[RPBE + Boltzmann transport with electron-phonon scattering] α-Ti (P63/mmc) (remark: the same calculation in r2SCAN missed its lab check on Hall coefficients for a constant mean free path; the lattice has imaginary phonons at 295 K in one or more functionals): ordinary low-field Hall coefficient RH for B ∥ a at 295 K (negative for electrons) = -1.06 ×10⁻¹⁰ m³/C, ordinary Hall coefficient R0 in the low-field limit (T = 295 K, H ∥ c, negative for electrons) = 1.45 ×10⁻¹⁰ m³/C, direction-averaged initial slope dρ_H/dB of the ordinary Hall resistivity at 295 K (negative if electron-like) = -0.225 ×10⁻¹⁰ m³/C, phonon-limited Hall mobility at 295 K from direction-averaged transport coefficients = 0.50 cm2/V·s
[r2SCAN] bismuth at the Σ3 (111)[1-10] symmetric tilt grain boundary in fcc copper, 0.66 nm² per solute atom (remark: this method missed its lab check): solute segregation energy to the lowest-energy site from a substitutional site in bulk Cu (negative if bound) = 0.03 eV
[r2SCAN+rVV10] non-crystalline SiOₓ of composition x = 1.75 (Si40O70 cell), reaction Si-Si + HF → Si-F + H-Si of one molecule with one Si-Si bond, single site chosen for a low-energy TS: bond length 2.29 Å, Si under attack bound to 3 O and 1 Si, departing Si bound to 3 O and 1 Si with angles of 100°, 109° and 120° to that bond (remark: the glass is a bond-switching model; other bonds change too): ZPE correction to the TS energy (relative to the gas-phase molecule and the empty glass) = -0.03 eV
[optB88-vdW//rev-vdW-DF2] HCHO on the Si-terminated IrSi(011) surface (axes b < a < c) (remark: the same calculation in rev-vdW-DF2 missed its lab check): surface binding energy of the adsorbate, Eb (negative if bound) = -1.78 eV, ΔEf (vs. CH4(g), H2O(g), H2(g)) = 0.48 eV
[RPBE + dilute-defect thermodynamics] monoclinic AuAl (P21/m, monoclinic), Au on the Al site (Au_Al), 2e Al sublattice, 1st-neighbour Au at 2.61 Å, β = 92° (remark: not checked against measurements): effective E_f of the defect in stoichiometric material at low T = 1.02 eV
[HSE06] hexagonal Rh6Sn5B2 (P-62m, hexagonal), cell and coordinates from the r²SCAN meta-GGA: average Fermi velocity = 6.81 ×10⁵ m/s
[RPBE//rev-vdW-DF2] BH3(ads) → BH2(ads) + H(ads) on the Ru(10-15) surface: activation energy from the adsorbed reactant = 0.06 eV, Ea,app (from the gas-phase reactant) = -2.20 eV
[ωB97M-V//r2SCAN+rVV10] Ga2O3(010) (β phase, bare surface), ligand transfer O* + NbF5 → O-NbF4* + F*, which hands F to a top Ga atom (originally bonded to 3 O), surface area of 1.37 nm² per cell (remark: not checked against measurements; a higher saddle may lie on the way; the saddle may be that of another motion; the surface is metastable, as it has a lower form): TS energy relative to separated reactants = -3.39 eV, reverse barrier = 1.06 eV